At the Boltzmann equation in r²SCAN level, Ba3Ir2O9 [R-3c] (temperature: 100, grain: 150) shows an average frequency-normalised phonon linewidth at 100 K (Boltzmann transport, r2SCAN) of 0.55 % and a wave-like tunneling fraction of the lattice thermal conductivity at 100 K from the Boltzmann transport equation with r2SCAN of 1.87 %.